Calculated properties

At the HSE06 level, ScZnCsSe$_{3}$ [Cmcm, orthorhombic] shows a computed least direct gap of 2.72 eV, a density of 4.65 g/cm³ and an energy above competing phases of -20 meV/atom.
According to r2SCAN, the (311) surface of LiScRuTe [F-43m] (remark: may be polar) has a surface energy of 0.99 J/m².
According to HSE06+D3, Mg5Te4Se [R-3m] has a formation energy of -1.10 eV per atom.
According to r2SCAN, AlPtSc [Pnma, orthorhombic] has a net magnetic moment of 0.00 μB per atom.